YMn₆Ga₂Sn₄ [P6/mmm, #191] was studied in DFT-r2SCAN, where its electric field gradient Vzz at Ga equals -7.01 ×10²¹ V/m², its asymmetry parameter η of the Ga EFG tensor equals 0.00, its magnitude of the Ga quadrupole coupling constant equals 29.0 MHz and its highest NQR transition frequency for Ga equals 14.5 MHz.
SrCu2Sb2 [P4/nmm] was studied in DFT-r2SCAN, where its electric field gradient Vzz at Sr equals 1.88 ×10²¹ V/m², its asymmetry parameter η of the Sr EFG tensor equals 0.00, its magnitude of the Sr quadrupole coupling constant equals 13.9 MHz and its highest NQR transition frequency for Sr equals 2.31 MHz.
AlPS4 [P-1] was studied in r2SCAN+rVV10, where its electric field gradient Vzz at Al equals -1.16 ×10²¹ V/m², its asymmetry parameter η of the Al EFG tensor equals 0.69, its magnitude of the Al quadrupole coupling constant equals 4.13 MHz, its highest NQR transition frequency for Al equals 1.15 MHz, its electric field gradient Vzz at P equals -2.87 ×10²¹ V/m² and its asymmetry parameter η of the P EFG tensor equals 0.58.
Ti3IrO [I4/mcm] was studied in DFT-r2SCAN, where its electric field gradient Vzz at O equals 0.05 ×10²¹ V/m², its asymmetry parameter η of the O EFG tensor equals 0.27, its magnitude of the O quadrupole coupling constant equals 0.033 MHz and its highest NQR transition frequency for O equals 0.010 MHz.
Within DFT-r2SCAN, Ta2W5Mo5 [C2/m] is found to have an electric field gradient Vzz at Ta of 4.06 ×10²¹ V/m², an asymmetry parameter η of the Ta EFG tensor of 0.94, a magnitude of the Ta quadrupole coupling constant of 311 MHz and a highest NQR transition frequency for Ta of 60.2 MHz.
Within DFT-r2SCAN, LiNbO3-type PbZnO₃ is found to have an electric field gradient Vzz at O of 7.70 ×10²¹ V/m², an asymmetry parameter η of the O EFG tensor of 0.52, a magnitude of the O quadrupole coupling constant of 4.76 MHz and a highest NQR transition frequency for O of 1.36 MHz.
Within DFT-r2SCAN, Ba₂RhHfO₆ [Fm-3m, #225] is found to have an electric field gradient Vzz at Ba of 0.00 ×10²¹ V/m², an electric field gradient Vzz at Rh of 0.00 ×10²¹ V/m², an electric field gradient Vzz at Hf of 0.00 ×10²¹ V/m², an electric field gradient Vzz at O of 7.98 ×10²¹ V/m², an asymmetry parameter η of the O EFG tensor of 0.00 and a magnitude of the O quadrupole coupling constant of 4.94 MHz.
SrBiTeO6 [P-31c] was studied in DFT-r2SCAN, where its electric field gradient Vzz at Sr equals -1.14 ×10²¹ V/m², its asymmetry parameter η of the Sr EFG tensor equals 0.00, its magnitude of the Sr quadrupole coupling constant equals 8.37 MHz, its highest NQR transition frequency for Sr equals 1.40 MHz, its electric field gradient Vzz at Bi equals 17.8 ×10²¹ V/m² and its asymmetry parameter η of the Bi EFG tensor equals 0.00.